Sc-Hf-Rh compound ScHf4Rh5 (P4/mmm), (110) surface plane, 9.2 Å thick film / hybrid DFT (HSE06) (remark: doubtful: it includes the strain energy of another functional's geometry) / surface energy: 1.45 J/m²